{"formula": "monoclinic CsRbK2I4", "sg": "P2/m, monoclinic", "xc": "DFT-HSE06", "bulk elastic modulus [GPa]": 10}
{"formula": "tetragonal PdNi8", "sg": "I4/mmm, tetragonal", "xc": "EAM (force field)", "bulk elastic modulus [GPa]": 174}
{"formula": "rhombohedral ordered Ga0.5Al0.5Sb", "sg": "R3m, rhombohedral", "xc": "DFT-PBEsol", "bulk elastic modulus [GPa]": 53}
{"formula": "orthorhombic CaGa2Te4", "sg": "Cccm, orthorhombic", "xc": "PET-OMat-S (machine-learned potential)", "bulk elastic modulus [GPa]": 23}
{"formula": "RbGeSbI6", "sg": "P312", "xc": "SevenNet-0 (machine-learned potential)", "bulk elastic modulus [GPa]": 7}
{"formula": "rhombohedral Hf3CN", "sg": "R3m, rhombohedral", "xc": "MACE-MPA-0 (machine-learned potential)", "bulk elastic modulus [GPa]": 188}
{"formula": "cubic HfAuLi2", "sg": "F-43m, cubic", "xc": "DFT-HSE06", "bulk elastic modulus [GPa]": 81}
{"formula": "monoclinic scandium(III) selenide (Sc2Se3)", "sg": "P21/m, monoclinic", "xc": "PET-OMat-S (machine-learned potential)", "bulk elastic modulus [GPa]": 39}
{"formula": "tetragonal TiAg2", "sg": "P4/nmm, tetragonal", "xc": "DFT-r2SCAN", "bulk elastic modulus [GPa]": 109}
{"formula": "monoclinic Rb2CaPbO4", "sg": "P2/m, monoclinic", "xc": "DFT-PBEsol", "bulk elastic modulus [GPa]": 74}
{"formula": "rhombohedral InAlO3", "sg": "R32, rhombohedral", "xc": "PET-MAD-S 1.6+D3(BJ) (machine-learned potential)", "bulk elastic modulus [GPa]": 212}
{"formula": "tetragonal RbMgAs", "sg": "P4/nmm, tetragonal", "xc": "PET-OMat-S (machine-learned potential)", "bulk elastic modulus [GPa]": 22}
{"formula": "rhombohedral Ge3C", "sg": "R3m, rhombohedral", "xc": "DFT-PBEsol", "bulk elastic modulus [GPa]": 91}
{"formula": "rhombohedral nickel stannate (NiSnO3)", "sg": "R3c, rhombohedral", "xc": "PET-OMat-S (machine-learned potential)", "remark": "not the ground state", "bulk elastic modulus [GPa]": 167}
{"formula": "rhombohedral Cd2BiSbO6", "sg": "R-3, rhombohedral", "xc": "PBEsol+U+D3(BJ)", "bulk elastic modulus [GPa]": 146}
{"formula": "rhombohedral zinc silicon nitride (ZnSiN2)", "sg": "R-3m, rhombohedral", "xc": "DFT-PBEsol", "bulk elastic modulus [GPa]": 251}
{"formula": "monoclinic K5H4F", "sg": "C2/m, monoclinic", "xc": "PET-MAD-S 1.6 (machine-learned potential)", "bulk elastic modulus [GPa]": 17}
{"formula": "Sc4Au4Sn3Ge", "sg": "P-43m", "xc": "DFT-PBEsol", "bulk elastic modulus [GPa]": 103}
{"formula": "orthorhombic NbZrTi2N4", "sg": "Pmm2, orthorhombic", "xc": "DFT-PBEsol", "bulk elastic modulus [GPa]": 293}
{"formula": "cubic TiIrCdAl", "sg": "F-43m, cubic", "xc": "PET-MAD-S 1.6 (machine-learned potential)", "bulk elastic modulus [GPa]": 157}
{"formula": "tetragonal NaYW2O8", "sg": "I-4, tetragonal", "xc": "PET-OMAD-S (machine-learned potential)", "bulk elastic modulus [GPa]": 82}
{"formula": "tetragonal Ba3Lu2S6", "sg": "I4/mmm, tetragonal", "xc": "DFT-PBEsol", "bulk elastic modulus [GPa]": 51}
{"formula": "rhombohedral MgCd3STe3", "sg": "R3m, rhombohedral", "xc": "PET-OMat-S (machine-learned potential)", "bulk elastic modulus [GPa]": 37}
{"formula": "orthorhombic W5Pt", "sg": "Cmmm, orthorhombic", "xc": "EAM (force field)", "remark": "doubtful: it relaxed to a cell whose proportions differ from the given one's by over 8%", "bulk elastic modulus [GPa]": 273}